Within AM05, Pd3PtAg2Ga2 [I4mm] (remark: doubtful: it includes the strain energy of another functional's geometry) is found to have an enthalpy of mixing ΔH_mix from the P4/mmm end members Pt2AgGa and Pd2AgGa of -4.267 meV/atom.